Calculated properties

[r2SCAN+rVV10] Ag₂KSe₄Ta (Ama2), (140) slab: E_surf = 0.23 J/m2
[r2SCAN+rVV10] Au₃Hg₂In₃Te₈ (P4̄): mean atomic volume = 33.3 Å3/atom